DFT results

Within rVV10, TiVS4 [P-3m1, no. 164] is found to have a D(E) averaged from about 0.2 eV below to about 0.2 eV above EF of 0.329 states/eV per atom, a spin polarization around the Fermi energy of 36.77 %, a highest spin moment of any atom of 1.004 μ_B, a magnetocrystalline anisotropy K per atom (K > 0 for an easy axis) of -0.006 meV per atom, a MCA energy density (+ easy axis, − easy plane) of -0.054 MJ/m³ and an atomic orbital magnetic moment (most magnetic element) of -0.011 μ_B.

Within SCAN, LaRuSi2 [Cmcm, no. 63] is found to have a D(E) averaged from about 0.2 eV below to about 0.2 eV above EF of 0.666 states/eV per atom.

Y5CoPd4 [P4/mmm, no. 123] (at the lattice parameters of Y5CoAg4) was studied in HSE06, where its D(E) averaged from about 0.2 eV below to about 0.2 eV above EF equals 0.496 states/eV per atom, its spin polarization around the Fermi energy equals -0.16 % and its highest spin moment of any atom equals 1.789 μ_B.

Within vdW-DF-C09, MoCu3Co2 [P-6m2, no. 187] (at the lattice parameters of MoRu3Co2) is found to have a D(E) averaged from about 0.2 eV below to about 0.2 eV above EF of 1.042 states/eV per atom, a spin polarization around the Fermi energy of -49.23 % and a highest spin moment of any atom of 1.654 μ_B.